Formula; Case; Theory; Remark; Result
reaction CH3OH* → CH3* + OH* on Ir(111) precovered with 1.9 hfac per nm²; 1.61 nm² cell, hfac: hexafluoroacetylacetonate; harmonic transition-state theory on rev-vdW-DF2; this method missed its lab check on clean surfaces' barriers; "base-10 logarithm of the forward reaction rate constant in s⁻¹ at 200 °C -8.7; base-10 logarithm of the forward reaction rate constant in s⁻¹ at 300 °C -4.9; base-10 logarithm of the forward reaction rate constant in s⁻¹ at 400 °C -2.2; common logarithm of the reaction probability per surface collision from the gas phase at 300 °C, layer blocking not included -14.4"
reaction Ru(chd)(CO)3* + O* → Ru(cyclo[CH2CHCHCHCHCH])(CO)3* + OH* on Ru(10-15) precovered with 5.9 O per nm²; 1.69 nm² cell, chd: 1,3-cyclohexadiene; harmonic transition-state theory on r2SCAN+rVV10//rev-vdW-DF2; "the same calculation in rev-vdW-DF2 missed its lab check on clean surfaces' barriers; a ligand is bound by another atom than usual; the layer rearranges into a higher form than its reference, and a lower one may exist; an adsorbed state may be short-lived; the search may have missed a lower arrangement of the layer; may be too fast, as any rise to the separated fragments isn't counted"; "log10 k_fwd (s⁻¹ per site, unit coverages) at 200 °C 1.2; log10 k_fwd (s⁻¹ per site, unit coverages) at 300 °C 3.2; log10 k_fwd (s⁻¹ per site, unit coverages) at 400 °C 4.6"
HI(a) → H(a) + I(a) on the Rh(111) surface predosed with chlorine to a coverage of 7.0 atoms/nm²; 1.01 nm² cell; harmonic transition-state theory on optB88-vdW//rev-vdW-DF2; "the same calculation in rev-vdW-DF2 missed its lab check on clean surfaces' barriers; an adsorbed state may be short-lived"; "base-10 logarithm of the forward reaction rate constant in s⁻¹ at 200 °C 11.0; base-10 logarithm of the forward reaction rate constant in s⁻¹ at 300 °C 11.4; base-10 logarithm of the forward reaction rate constant in s⁻¹ at 400 °C 11.7"
dissociation CH3CH2OH* → CH3CHOH* + H* on the Mo(110) surface precovered with 1.1 toluene molecules per nm²; 1.75 nm² cell; harmonic transition-state theory on RPBE//rev-vdW-DF2; -; "base-10 logarithm of the forward reaction rate constant in s⁻¹ at 200 °C 4.9; base-10 logarithm of the forward reaction rate constant in s⁻¹ at 300 °C 6.2; base-10 logarithm of the forward reaction rate constant in s⁻¹ at 400 °C 7.1; log₁₀(k_−1/s⁻¹), reverse step, per site with θ = 1 for each reacting adsorbate, T = 300 °C 3.9"